r²SCAN gives La₃Pt₄Al₂ [C2/m, monoclinic] an electrons per atom (filled shells, La 5d) of 2.1, a band centre from the Fermi level (filled shells, La 5d) of -2.86 eV, an electrons per atom (filled shells, La 4f) of 0.2, a band centre from the Fermi level (filled shells, La 4f) of -2.39 eV, an electrons per atom (filled shells, Pt 5d) of 9.0 and a band centre from the Fermi level (filled shells, Pt 5d) of -3.52 eV.

r²SCAN+rVV10 predicts that NaNpCl₆ [C2/m, monoclinic] has a hole mass within layers of 6.6 m_e, a hole density of states mass of 3.7 m_e, an effective density of valence states at 300 K of 1.8e+20 per cm³, a distance to the next valence band of its spin of 0.36 eV and a distance to the valence top of the other spin of 0.89 eV.

r²SCAN predicts that ScRuP [P6̄2m, hexagonal] has an interband ε2 (3 eV) of 19 and an interband ε2 (5 eV) of 9.3.

r²SCAN+rVV10 gives Ti₅Te₆Se₂ [C2/m, monoclinic] a largest spin moment within a sphere of 0.66 μB.

r²SCAN gives Fr₃(B₁₂H₁₂)I [R3̄m, rhombohedral] a distance to the next valence band of 0.00 eV.

r²SCAN predicts that Y₂HfPt₉ [P4/mmm, tetragonal] has a mean Bader charge (Y) of 1.80 e, a mean Bader charge (Hf) of 2.01 e and a mean Bader charge (Pt) of -0.62 e.

r²SCAN gives FePt₂ [C2/m, monoclinic] a nearest neighbours (Fe–Pt) of 2.61 Å.

r²SCAN predicts that RbAgGeF₆ [P312, trigonal] has a field gradient Vzz (Ge) of 0.24 ×10²¹ V/m², a field gradient's asymmetry (Ge) of 0.00, a quadrupole coupling size (Ge) of 1.13 MHz, a highest NQR line (Ge) of 0.188 MHz, a field gradient Vzz (F) of 12.8 ×10²¹ V/m² and a field gradient's asymmetry (F) of 0.27.

r²SCAN predicts that Rb2IrNb3O12 [R-3m] has a mean Bader charge (Rb) of 0.92 e, a mean Bader charge (Ir) of 2.51 e, a mean Bader charge (Nb) of 2.91 e and a mean Bader charge (O) of -1.09 e.

r²SCAN gives Pt3Ag5 [R-3m] a states at Fermi level with spin-orbit coupling of 0.42 per eV per atom.

r²SCAN+U predicts that La₂Pu₂O₇ [Fd3̄m, cubic] has a volume of 15.8 Å³/atom.

r²SCAN+rVV10 predicts that GeO₂N [P2/m, monoclinic] has a formation energy of -1.29 eV/atom.

r²SCAN predicts that NiRh₂PtAl₄ [R3̄m, rhombohedral] has a mean Bader basin volume (Ni) of 16.2 Å³, a mean Bader basin volume (Rh) of 22.3 Å³, a mean Bader basin volume (Pt) of 23.8 Å³ and a mean Bader basin volume (Al) of 5.3 Å³.

r²SCAN gives Nb₄BTe₅ [C2/m, monoclinic] a states at the Fermi level of 0.29 per eV per atom.

r²SCAN+U gives BaNpO₃ [Pnma, orthorhombic] a volume of 17.1 Å³/atom.

r²SCAN with spin–orbit coupling predicts that Rb₄Ce₃S₈ [R3̄m, rhombohedral] has a valence spin splitting of 0.00 meV, a valence spin splitting coefficient α of 0.00 eV Å, a conduction spin splitting of 0.00 meV and a conduction spin splitting coefficient α of 0.00 eV Å.